First-principles data

SrGeTeO6 (P312)
functional: r2SCAN+D3(BJ)-ATM
softest optical mode frequency at q = 0 (negative if unstable): 129.6 cm-1
average high-frequency dielectric constant: 3.227
orientationally averaged refractive index in the long-wavelength limit: 1.796
refractive index difference ne − no: -0.154

orthorhombic AgTiB (#63), -1.2% (100) biaxial strain
functional: SCAN
near-Fermi-level density of states (DOS, window half-width ≈ 0.2 eV): 0.371 states/eV per atom

cubic CrV (#221)
functional: r2SCAN
D_calc: 7.047 g/cm^3
mean NN distance: 2.507 Å
unit-cell parameter a: 2.895 Å
average distance from the Cr site to its 8 nearest neighbors: 2.507 Å

Ti2N (R-3m)
functional: HSE06
near-Fermi-level density of states (DOS, window half-width ≈ 0.2 eV): 0.577 states/eV per atom
⟨vF⟩: 4.316 10⁵ m/s

monoclinic SiTeH2 (#8)
functional: optB88-vdW
mean atomic volume: 23.8 Å³/atom

trigonal VZrBr6 (#162)
functional: vdW-DF2
largest local spin magnetic moment μ_spin: 2.421 μB

cubic GaCoTi2 (#216)
functional: PBEsol+SOC
near-Fermi-level density of states (DOS, window half-width ≈ 0.2 eV): 0.903 states/eV per atom
largest local spin magnetic moment μ_spin: 1.098 μB
magnitude of the largest atomic orbital magnetic moment: 0.022 μB

full-Heusler NbFe2Al (Fm-3m), -2% biaxial strain in the (110) plane
functional: HSE06
theoretical lowest direct bandgap: 0.920 eV
ΔE vs. the undeformed cell: 17.91 meV atom⁻¹
⟨σ∥⟩ (tension positive): -11.55 GPa

SrCa3P2 (R-3m)
functional: rVV10
near-Fermi-level density of states (DOS, window half-width ≈ 0.4 eV): 0.556 states/eV per atom
arithmetic mean of the Voigt and Reuss shear moduli: 10.44 GPa
Young's modulus (Voigt–Reuss–Hill average): 26.65 GPa
second-order elastic constant C11: 54.67 GPa
second-order elastic constant C12: 16.63 GPa
second-order elastic constant C13: 7.60 GPa

tetragonal RuFeSi2 (#123)
functional: r2SCAN
mean atomic volume: 11.4 Å³/atom

tetragonal Bi2Hf (#129)
functional: PBEsol
near-Fermi-level density of states (DOS, window half-width ≈ 0.2 eV): 0.398 states/eV per atom

hexagonal SnInMg6 (#187)
functional: PBEsol
softest optical mode frequency at q = 0 (negative if unstable): 77.04 cm-1
e-ph resistivity at room temperature (I ∥ ab): 13.92 μΩ cm
phonon-limited resistivity along the c axis at room temperature: 13.62 μΩ cm
electron-phonon coupling constant λ: 0.461
electronic mean free path ℓ at room temperature: 9.709 nm

chalcopyrite-type ZnSiP2, uniaxial strain ∥ [100]: +1.6%
functional: HSEsol
theoretical band-gap energy: 1.81 eV
experimental value: unstrained ZnSiP2 (chalcopyrite, I-42d): band gap 2.1 eV

rhombohedral GaCuPdBa (#160), -3% (0001) biaxial strain
functional: r2SCAN+SOC
mean atomic volume: 22.4 Å³/atom

VMoF6 (R-3), +1.5% uniaxial strain along [11-20]
functional: HSE06
largest local spin magnetic moment μ_spin: 2.002 μB
ΔE vs. the undeformed cell: 0.331 meV atom⁻¹
axial stress under uniaxial loading (tensile positive): 0.537 GPa

CoNi2 (I4/mmm), -0.5% biaxial strain in the (001) plane
functional: optB88-vdW
mean atomic volume: 10.7 Å³/atom

hexagonal Mg7Ca (#187)
functional: HSE06
remark: doubtful: it includes the strain energy of another functional's geometry
formation enthalpy: 0.02 eV atom⁻¹

Al5Sn (Cmmm), on the lattice of Al5Ge
functional: r2SCAN
mean NN distance: 2.739 Å
average distance from the Sn site to its 12 nearest neighbors: 2.888 Å

rhombohedral ordered ZnGa1.5Al0.5O4 (#166), +1.5% (0001) biaxial strain
functional: r2SCAN
unit-cell parameter a: 5.950 Å
c-axis length: 14.11 Å
D_calc: 5.700 g/cm^3
mean NN distance: 1.956 Å
shortest Zn–neighbor distance in the first coordination shell: 1.959 Å
longest Zn–neighbour distance in the first coordination sphere: 1.993 Å

tetragonal TiCu4Te4 (#121)
functional: LDA
mean atomic volume: 22.7 Å³/atom

trigonal ordered Cd0.125Hg0.5Zn0.375S (#156)
functional: PET-OMat-S (machine-learned potential)
compression modulus: 55 GPa

cubic Cu3SbSe4 (#215)
functional: r2SCAN
near-Fermi-level density of states (DOS, window half-width ≈ 0.2 eV): 0.305 states/eV per atom

rhombohedral RhNaO2 (#160)
functional: PBEsol
remark: without LO-TO splitting
highest optical phonon frequency at Γ: 513 cm-1

tetragonal GaNi2Pt (#119)
functional: PBEsol+SOC
near-Fermi-level density of states (DOS, window half-width ≈ 0.2 eV): 1.210 states/eV per atom
largest local spin magnetic moment μ_spin: 0.037 μB

orthorhombic AuAg (#51)
functional: N12
softest optical mode frequency at q = 0 (negative if unstable): 59.99 cm-1

HgIn4Sb4S (R3m)
functional: BLYP
theoretical band-gap energy: 0.00 eV

monoclinic HfBaAs2O8 (#12), P = 8 GPa
functional: HSEsol
theoretical lowest direct bandgap: 5.886 eV

Sc2ZnO4 spinel
functional: v2-sregTM
effective mass of electrons: 0.44 m_e

Cd4BiTeSBr (I-4m2)
functional: PBEsol
near-Fermi-level density of states (DOS, window half-width ≈ 0.2 eV): 0.327 states/eV per atom

LaYO4 (P1), +4.5% biaxial strain in the (010) plane, other dimensions held
functional: r2SCAN
theoretical band-gap energy: 2.90 eV

PbF4 (I4/mmm), +1% biaxial strain in the (001) plane
functional: rev-vdW-DF2
remark: doubtful
c-axis length: 7.990 Å
experimental value: unstrained PbF4 (I4/mmm): a = 4.247, c = 8.028 Å

orthorhombic AlIn3SbN3 (#25)
functional: PBEsol
remark: doubtful
near-Fermi-level density of states (DOS, window half-width ≈ 0.2 eV): 0.140 states/eV per atom